Relaxed structures from a DFT study of atomic H adsorbed on Ru/Si-terminated CsCl-type RuSi(110) precovered with 3.1 PF3 per nm²

They can include metastable forms and reference structures, such as a clean host or a free molecule. Learned potentials proposed many of the starting structures, and made any amorphous part.

A slab (F9HP3Ru32Si32), relaxed in rev-vdW-DF2 with the first 32 atoms held:
77
Lattice="10.1525 0 0 -3.3842 9.5719 0 0 0 22.5" pbc="T T F"
Ru 0.846 1.196 6
Si 3.384 1.196 6
Ru 5.922 1.196 6
Si 8.46 1.196 6
Si 0 3.59 6
Ru 2.538 3.59 6
Si 5.076 3.59 6
Ru 7.614 3.59 6
Ru -0.846 5.982 6
Si 1.692 5.982 6
Ru 4.23 5.982 6
Si 6.768 5.982 6
Si -1.692 8.375 6
Ru 0.846 8.375 6
Si 3.384 8.375 6
Ru 5.922 8.375 6
Si 0 0 8.072
Ru 2.538 0 8.072
Si 5.076 0 8.072
Ru 7.614 0 8.072
Ru -0.846 2.393 8.072
Si 1.692 2.393 8.072
Ru 4.23 2.393 8.072
Si 6.768 2.393 8.072
Si -1.692 4.786 8.072
Ru 0.846 4.786 8.072
Si 3.384 4.786 8.072
Ru 5.922 4.786 8.072
Ru -2.538 7.179 8.072
Si 0 7.179 8.072
Ru 2.538 7.179 8.072
Si 5.076 7.179 8.072
Ru 0.878 1.174 10.1
Ru 5.979 1.16 10.136
Ru 2.486 3.631 10.135
Ru 7.556 3.631 10.138
Ru -0.794 5.94 10.137
Ru 4.288 5.941 10.138
Ru 0.814 8.398 10.1
Ru 5.865 8.41 10.137
Si 3.398 1.216 10.171
Si 8.479 1.213 10.166
Si -0.011 3.564 10.168
Si 5.06 3.567 10.171
Si 1.702 6.005 10.166
Si 6.784 6.004 10.173
Si -1.706 8.356 10.174
Si 3.364 8.357 10.167
Ru 4.23 2.391 12.1
Ru 9.304 2.388 12.097
Ru 2.533 7.176 12.096
Ru 7.613 7.175 12.104
Ru 2.539 0.002 12.201
Si 6.769 2.395 12.223
Si -1.688 4.792 12.226
Si 3.386 4.786 12.222
Si 5.082 7.184 12.226
Si 0.03 0.018 12.254
Si 1.687 2.365 12.259
Ru 0.848 4.78 12.345
Si 0.007 7.213 12.253
Si 1.667 9.558 12.258
Ru 4.225 9.569 12.345
Ru 5.917 4.782 12.352
H 2.536 0 13.841
P 5.902 4.748 14.572
P 0.82 4.786 14.564
P 4.225 9.541 14.564
F 0.241 3.534 15.331
F 5.072 3.633 15.316
F 0.016 5.899 15.343
F 3.288 8.52 15.319
F 7.196 1.267 15.365
F 7.255 4.571 15.367
F 2.175 4.917 15.365
F 5.355 5.993 15.375
F 5.555 9.23 15.353

A slab (F9HP3Ru32Si32), relaxed in rev-vdW-DF2 with the first 32 atoms held:
77
Lattice="10.1525 0 0 -3.3842 9.5719 0 0 0 22.5" pbc="T T F"
Ru 0.846 1.196 6
Si 3.384 1.196 6
Ru 5.922 1.196 6
Si 8.46 1.196 6
Si 0 3.59 6
Ru 2.538 3.59 6
Si 5.076 3.59 6
Ru 7.614 3.59 6
Ru -0.846 5.982 6
Si 1.692 5.982 6
Ru 4.23 5.982 6
Si 6.768 5.982 6
Si -1.692 8.375 6
Ru 0.846 8.375 6
Si 3.384 8.375 6
Ru 5.922 8.375 6
Si 0 0 8.072
Ru 2.538 0 8.072
Si 5.076 0 8.072
Ru 7.614 0 8.072
Ru -0.846 2.393 8.072
Si 1.692 2.393 8.072
Ru 4.23 2.393 8.072
Si 6.768 2.393 8.072
Si -1.692 4.786 8.072
Ru 0.846 4.786 8.072
Si 3.384 4.786 8.072
Ru 5.922 4.786 8.072
Ru -2.538 7.179 8.072
Si 0 7.179 8.072
Ru 2.538 7.179 8.072
Si 5.076 7.179 8.072
Ru 0.803 1.236 10.126
Ru 2.598 3.547 10.143
Ru 7.667 3.549 10.133
Ru -0.851 5.985 10.078
Ru 4.178 6.01 10.125
Ru 0.901 8.339 10.135
Ru 5.895 8.394 10.105
Si 3.368 1.166 10.177
Ru 5.876 1.229 10.152
Si 8.468 1.201 10.195
Si 0.015 3.613 10.155
Si 5.1 3.616 10.174
Si 1.674 5.959 10.156
Si 6.77 5.996 10.168
Si -1.703 8.371 10.169
Si 3.382 8.366 10.194
Ru 0.833 4.793 12.092
Ru 5.95 4.809 12.098
Ru -2.528 7.174 12.12
Ru -0.855 9.542 12.102
Si 5.064 0.007 12.221
Ru 7.589 0.016 12.181
Si 1.683 2.357 12.207
Si 6.754 2.399 12.215
Si 3.414 4.802 12.201
Ru -0.806 2.407 12.325
Si -1.698 4.805 12.273
Ru 2.539 7.13 12.326
Si -0.018 7.179 12.276
Si 5.122 7.208 12.283
Si 6.757 9.521 12.284
Ru 4.208 2.414 12.364
H 7.519 0.063 13.818
P 4.227 2.435 14.576
P -0.829 2.473 14.552
P 2.482 7.086 14.552
F 7.973 2.736 15.326
F 0.048 3.557 15.288
F 4.53 3.791 15.324
F 1.883 5.81 15.265
F -0.357 1.218 15.379
F 5.225 1.523 15.384
F 2.913 2.049 15.361
F 3.822 7.178 15.376
F 1.668 8.174 15.354

A slab (F9HP3Ru32Si32), relaxed in rev-vdW-DF2 with the first 32 atoms held:
77
Lattice="10.1525 0 0 -3.3842 9.5719 0 0 0 22.5" pbc="T T F"
Ru 0.846 1.196 6
Si 3.384 1.196 6
Ru 5.922 1.196 6
Si 8.46 1.196 6
Si 0 3.59 6
Ru 2.538 3.59 6
Si 5.076 3.59 6
Ru 7.614 3.59 6
Ru -0.846 5.982 6
Si 1.692 5.982 6
Ru 4.23 5.982 6
Si 6.768 5.982 6
Si -1.692 8.375 6
Ru 0.846 8.375 6
Si 3.384 8.375 6
Ru 5.922 8.375 6
Si 0 0 8.072
Ru 2.538 0 8.072
Si 5.076 0 8.072
Ru 7.614 0 8.072
Ru -0.846 2.393 8.072
Si 1.692 2.393 8.072
Ru 4.23 2.393 8.072
Si 6.768 2.393 8.072
Si -1.692 4.786 8.072
Ru 0.846 4.786 8.072
Si 3.384 4.786 8.072
Ru 5.922 4.786 8.072
Ru -2.538 7.179 8.072
Si 0 7.179 8.072
Ru 2.538 7.179 8.072
Si 5.076 7.179 8.072
Ru 0.798 1.237 10.149
Ru 5.901 1.221 10.139
Ru 2.599 3.542 10.133
Ru 7.67 3.557 10.148
Ru -0.912 6.025 10.133
Ru 4.226 5.985 10.088
Ru 0.85 8.371 10.087
Ru 5.952 8.364 10.139
Si 3.38 1.17 10.163
Si 8.466 1.205 10.191
Si 0.019 3.616 10.173
Si 5.095 3.613 10.166
Si 1.689 5.979 10.159
Si 6.745 5.97 10.163
Si 3.36 8.342 10.174
Si -1.676 8.401 10.166
Ru 2.554 -0.001 12.113
Ru 0.862 4.811 12.086
Ru 5.92 4.798 12.112
Ru 2.516 7.146 12.117
Si 1.694 2.414 12.215
Si 6.763 2.369 12.219
Si -1.674 4.795 12.217
Si 5.045 7.184 12.228
Si 1.706 9.545 12.228
Ru 4.211 9.549 12.165
Si 6.746 9.56 12.218
Ru 4.248 2.388 12.328
Si 3.37 4.792 12.292
Si 0.01 7.169 12.29
Ru 7.602 7.198 12.327
Ru -0.837 2.405 12.356
H 4.17 9.463 13.8
P 4.267 2.4 14.541
P -2.54 7.228 14.54
P -0.819 2.43 14.584
F 4.967 1.233 15.336
F 2.902 2.395 15.336
F -0.031 3.565 15.341
F 4.945 3.609 15.297
F -2.066 5.952 15.341
F 6.276 7.481 15.337
F -1.644 8.291 15.287
F -0.224 1.197 15.371
F 7.974 2.548 15.378

A slab (F9HP3Ru32Si32), relaxed in rev-vdW-DF2 with the first 32 atoms held:
77
Lattice="10.1525 0 0 -3.3842 9.5719 0 0 0 22.5" pbc="T T F"
Ru 0.846 1.196 6
Si 3.384 1.196 6
Ru 5.922 1.196 6
Si 8.46 1.196 6
Si 0 3.59 6
Ru 2.538 3.59 6
Si 5.076 3.59 6
Ru 7.614 3.59 6
Ru -0.846 5.982 6
Si 1.692 5.982 6
Ru 4.23 5.982 6
Si 6.768 5.982 6
Si -1.692 8.375 6
Ru 0.846 8.375 6
Si 3.384 8.375 6
Ru 5.922 8.375 6
Si 0 0 8.072
Ru 2.538 0 8.072
Si 5.076 0 8.072
Ru 7.614 0 8.072
Ru -0.846 2.393 8.072
Si 1.692 2.393 8.072
Ru 4.23 2.393 8.072
Si 6.768 2.393 8.072
Si -1.692 4.786 8.072
Ru 0.846 4.786 8.072
Si 3.384 4.786 8.072
Ru 5.922 4.786 8.072
Ru -2.538 7.179 8.072
Si 0 7.179 8.072
Ru 2.538 7.179 8.072
Si 5.076 7.179 8.072
Ru 0.84 1.198 10.088
Ru 5.856 1.238 10.133
Ru 2.567 3.578 10.138
Ru 7.618 3.585 10.089
Ru -0.866 6.005 10.139
Ru 4.182 6.023 10.148
Ru 0.9 8.343 10.148
Ru 5.984 8.327 10.133
Si 3.36 1.183 10.163
Si 8.457 1.192 10.16
Si -0.024 3.556 10.175
Si 5.091 3.615 10.166
Si 1.698 5.99 10.191
Si 6.764 5.956 10.164
Si -1.674 8.398 10.166
Si 3.403 8.403 10.172
Ru 2.532 0.012 12.112
Ru 7.631 0.023 12.087
Ru 9.282 2.359 12.119
Ru 5.933 4.786 12.114
Si 5.095 0.008 12.215
Si 1.661 2.396 12.228
Si -1.679 4.759 12.229
Ru 0.829 4.76 12.167
Si 3.362 4.773 12.219
Si -0.006 7.152 12.219
Si 5.078 7.199 12.216
Si 10.138 0.005 12.291
Ru 4.215 2.408 12.327
Si 6.776 2.381 12.291
Ru -2.519 7.172 12.328
Ru 2.545 7.19 12.355
H 0.781 4.669 13.802
P 4.219 2.426 14.54
P -2.504 7.192 14.54
P 2.561 7.207 14.582
F 4.678 1.139 15.332
F 2.884 2.686 15.337
F 5.126 3.474 15.294
F -1.832 6.014 15.344
F 6.282 7.221 15.333
F 3.355 8.337 15.341
F -1.8 8.39 15.288
F 3.143 5.969 15.371
F 1.201 7.333 15.374

A slab (F9P3Ru32Si32), relaxed in rev-vdW-DF2 with the first 32 atoms held:
76
Lattice="10.1525 0 0 -3.3842 9.5719 0 0 0 22.5" pbc="T T F"
Ru 0.846 1.196 6
Si 3.384 1.196 6
Ru 5.922 1.196 6
Si 8.46 1.196 6
Si 0 3.59 6
Ru 2.538 3.59 6
Si 5.076 3.59 6
Ru 7.614 3.59 6
Ru -0.846 5.982 6
Si 1.692 5.982 6
Ru 4.23 5.982 6
Si 6.768 5.982 6
Si -1.692 8.375 6
Ru 0.846 8.375 6
Si 3.384 8.375 6
Ru 5.922 8.375 6
Si 0 0 8.072
Ru 2.538 0 8.072
Si 5.076 0 8.072
Ru 7.614 0 8.072
Ru -0.846 2.393 8.072
Si 1.692 2.393 8.072
Ru 4.23 2.393 8.072
Si 6.768 2.393 8.072
Si -1.692 4.786 8.072
Ru 0.846 4.786 8.072
Si 3.384 4.786 8.072
Ru 5.922 4.786 8.072
Ru -2.538 7.179 8.072
Si 0 7.179 8.072
Ru 2.538 7.179 8.072
Si 5.076 7.179 8.072
Ru 0.795 1.24 10.132
Ru 5.865 1.237 10.148
Ru 2.595 3.549 10.148
Ru 7.667 3.546 10.132
Ru -0.852 5.987 10.089
Ru 4.172 6.017 10.131
Ru 0.905 8.341 10.132
Ru 5.928 8.371 10.089
Si 3.367 1.172 10.177
Si 8.45 1.174 10.166
Si 0.013 3.614 10.166
Si 5.093 3.614 10.174
Si 1.675 5.965 10.165
Si 6.771 5.986 10.165
Si -1.696 8.371 10.167
Si 3.403 8.395 10.167
Ru 7.621 0.003 12.109
Ru 0.844 4.795 12.107
Ru 5.941 4.81 12.091
Ru 7.612 7.178 12.126
Ru -0.862 9.546 12.095
Si 1.687 2.365 12.215
Si 6.769 2.411 12.214
Si 3.403 4.793 12.214
Si 1.669 9.558 12.214
Ru -0.84 2.398 12.333
Si -1.701 4.811 12.271
Si -0.031 7.172 12.267
Ru 2.544 7.179 12.333
Si 5.101 7.179 12.273
Si 6.773 9.542 12.27
Ru 4.228 2.398 12.363
P -0.822 2.441 14.55
P 4.258 2.402 14.581
P 2.536 7.208 14.551
F 7.969 2.529 15.348
F -0.074 3.623 15.283
F 4.964 3.587 15.342
F 1.234 7.626 15.338
F 3.549 8.15 15.31
F 4.946 1.212 15.361
F -0.187 1.251 15.367
F 2.898 2.412 15.385
F 2.837 5.881 15.353
